{"formula": "YAu2", "sg": "I4/mmm", "xc": "DFT-r2SCAN", "states at the Fermi level [per eV per atom]": 0.35}
{"formula": "Ni6InSb", "sg": "Pmm2", "xc": "DFT-r2SCAN", "states at the Fermi level [per eV per atom]": 0.60}
{"formula": "La3Co2Si2N3", "sg": "I4/mmm", "xc": "DFT-r2SCAN", "states at the Fermi level [per eV per atom]": 0.35}
{"formula": "CrSbTe4", "sg": "C2/m", "xc": "r2SCAN+rVV10", "states at the Fermi level [per eV per atom]": 0.50}
{"formula": "La4Ni2C5", "sg": "Pmm2", "xc": "DFT-r2SCAN", "states at the Fermi level [per eV per atom]": 0.46}
{"formula": "Tl6TaCl12", "sg": "R-3", "xc": "r2SCAN+rVV10", "states at the Fermi level [per eV per atom]": 0.58}
{"formula": "Hf3Ir5", "sg": "Cmmm", "xc": "DFT-r2SCAN", "states at the Fermi level [per eV per atom]": 0.44}
{"formula": "MnFe3P4", "sg": "Pm", "xc": "DFT-r2SCAN", "states at the Fermi level [per eV per atom]": 0.42}
{"formula": "NbVRh2", "sg": "P4/mmm", "xc": "DFT-r2SCAN", "states at the Fermi level [per eV per atom]": 0.56}
{"formula": "Ni5SnTe2", "sg": "I4/mmm", "xc": "r2SCAN+rVV10", "states at the Fermi level [per eV per atom]": 0.47}
{"formula": "LaScFe2Ge2C", "sg": "Cm", "xc": "DFT-r2SCAN", "states at the Fermi level [per eV per atom]": 0.24}
{"formula": "MnAgZn2", "sg": "P4/mmm", "xc": "DFT-r2SCAN", "states at the Fermi level [per eV per atom]": 0.36}
{"formula": "Sc2MnIr3Si4", "sg": "P-4m2", "xc": "DFT-r2SCAN", "states at the Fermi level [per eV per atom]": 0.53}
{"formula": "AgCu4F8", "sg": "C2/m", "xc": "r2SCAN+U", "states at the Fermi level [per eV per atom]": 0.90}
{"formula": "LaCrZr2N4", "sg": "Cmcm", "xc": "DFT-r2SCAN", "states at the Fermi level [per eV per atom]": 0.25}
{"formula": "HfNi3", "sg": "R-3m", "xc": "DFT-r2SCAN", "states at the Fermi level [per eV per atom]": 0.24}
{"formula": "Ra5GeBr5", "sg": "C2/m", "xc": "r2SCAN+rVV10", "states at the Fermi level [per eV per atom]": 0.35}
{"formula": "YMg2Ag2", "sg": "P-3m1", "xc": "DFT-r2SCAN", "states at the Fermi level [per eV per atom]": 0.54}
{"formula": "LaYMg17", "sg": "R3m", "xc": "DFT-r2SCAN", "states at the Fermi level [per eV per atom]": 0.40}
{"formula": "Gd5Fe2B6", "sg": "R-3m", "xc": "DFT-r2SCAN", "states at the Fermi level [per eV per atom]": 0.51}
{"formula": "Sr3LaFe4O12", "sg": "Im-3m", "xc": "r2SCAN+U", "states at the Fermi level [per eV per atom]": 0.12}
{"formula": "Y2Ni4InSi3", "sg": "P-4m2", "xc": "DFT-r2SCAN", "states at the Fermi level [per eV per atom]": 0.51}
{"formula": "YMnC2", "sg": "Amm2", "xc": "DFT-r2SCAN", "states at the Fermi level [per eV per atom]": 0.30}
{"formula": "Ca3Pt2Ge4", "sg": "C2/m", "xc": "DFT-r2SCAN", "states at the Fermi level [per eV per atom]": 0.38}